Simulation summary

mBJ gives magnesium silver manganese oxide (MgAg2MnO4) in P2/m, monoclinic a largest spin moment on one atom of 2.588 μB.

DFT (LDA) predicts that Lu2NBi in P4/nmm, tetragonal (remark: doubtful: it includes the strain energy of another functional's geometry) has a formation energy of -1.4 eV/atom.

rev-vdW-DF2 predicts that BaHfP2 in R-3m has a volume of 25 Å³/atom.

DFT-r2SCAN predicts that In3AlP2Sb2 in Cmm2, orthorhombic has a computed band gap of 0.4 eV.